Calculated properties

Task: estimate the DFT-HSE06 result for CuTiHf (P4/nmm) (biaxially strained by +1.5% in the (110) plane).
Answer: density of states N(E) averaged over approximately EF ± 0.2 eV 0.343 states/eV per atom

Task: estimate the r2SCAN+D3(BJ) result for C16H4Cl4N4 (P-1) (at 0.5 gigapascals) (remark: doubtful: the cell isn't fully relaxed).
Answer: harmonic mean of the directional hole effective masses 1.207 m_e

Q: What does PET-MAD-S 1.6 (machine-learned potential) give for CaNaClBr2 (Cmcm)?
A: The wavenumber of the lowest-lying optical phonon at the Brillouin zone centre (negative if imaginary) is 31.24 1/cm.

Task: estimate the DFT-r2SCAN result for LaNi (Cmcm) (-1% biaxial strain in the (001) plane).
Answer: cell volume per atom 22.6 Å^3/atom

Q: What does SevenNet-0 (machine-learned potential) give for Al3ZnPt4Y2 (P-4m2)?
A: The VRH shear modulus G is 15.58 GPa, the E_VRH is 44.88 GPa, the stiffness matrix element C11 is 132.0 GPa, the stiffness matrix element C12 is 123.9 GPa, the stiffness matrix element C13 is 114.4 GPa and the stiffness matrix element C33 is 158.2 GPa.

Q: What does PBEsol+DMFT give for C6H18Cr2N12 (R-3) (at 4 gigapascals)?
A: The largest paramagnetic-state d-shell local moment at long times is 3.099 μ_B and the largest instantaneous d-shell moment m_inst is 3.264 μ_B.

Task: estimate the DFT-HSE06 result for Mg2CaGe2 (I4/mmm).
Answer: density of states N(E) averaged over approximately EF ± 0.2 eV 0.235 states/eV per atom

Q: What does MACE-MPA-0 (machine-learned potential) give for AlScZn4O7 (P63/mmc) (remark: without LO-TO splitting)?
A: The highest Γ-point phonon frequency is 601 1/cm.